[DFT-r2SCAN] europium rhodium boride (Eu2Rh5B4) (Fmmm, orthorhombic), (111) surface, top layer half a layer of Rh, then Eu: surface energy = 1.9 J/m2
[DFT-r2SCAN] B2 MgLa (Pm-3m, cubic), (111) surface, top layer half a layer of Mg, then La: surface energy = 1.0 J/m2
[DFT-r2SCAN] zinc scandium rhodium oxide (ZnScRhO4) (Imma, orthorhombic), (011) surface, top layer half a layer of Sc, then Zn: surface energy = 1.7 J/m2
[r2SCAN+rVV10] Sb2S3 (C2/m), (100) surface, ending in S over Sb and 2 S: surface energy = 0.2 J/m2
[DFT-r2SCAN] Cu3Au-type Ir3Nb, (100) surface, top layer half a layer of Ir, then NbIr: surface energy = 3.5 J/m2
[DFT-r2SCAN] Y3Ga5 intermetallic (Pnma, orthorhombic), (100) surface, top layer Ga, then Y: surface energy = 1.2 J/m2
[r2SCAN+rVV10] barium titanium sulfide (Ba2TiS4) (P2_1/m, monoclinic), (010) surface, top layer S, then Ba2TiS2: surface energy = 0.5 J/m2
[r2SCAN+rVV10] C12H8MnN4S2 (C2/c, monoclinic), (010) surface, top layer 4 H (out of MnH4S2), then 2 C, 2 C, 2 C, 2 C, 2 H, C2N2, 2 H, MnS2 (out of MnH4S2) and 2 C: surface energy = 0.3 J/m2
[DFT-r2SCAN] scandium vanadium oxide (Sc6VO12) (R-3, rhombohedral), (21-34) surface, top layer ScO3, then Sc4VO6: surface energy = 1.0 J/m2
[DFT-r2SCAN] ordered In0.5Ga0.5N (Pmc2_1, orthorhombic), (010) surface, top layer N, then Ga: surface energy = 1.7 J/m2
[DFT-r2SCAN] Mg3Ag4 intermetallic (I4/mmm, tetragonal), (110) surface, top layer Mg3Ag4, then Mg3Ag4: surface energy = 0.9 J/m2
[DFT-r2SCAN] A15 PtV3, (100) surface, top layer half a layer of V, then V2Pt: surface energy = 2.9 J/m2
[DFT-r2SCAN] Fe5Co (P-3m1), (11-20) surface, ending in Fe5Co over Fe5Co: surface energy = 2.6 J/m2
[DFT-r2SCAN] strontianite (SrCO3) (Pnma, orthorhombic), (101) surface, top layer 2 O, then SrC: surface energy = 0.5 J/m2
[DFT-r2SCAN] Bi2TeO6 (Cmce, orthorhombic), (110) surface, top layer half a layer of TeO2, then O: surface energy = 1.1 J/m2
[DFT-r2SCAN] FeSi-type BeAu, (110) surface, top layer Be, then BeAu: surface energy = 1.4 J/m2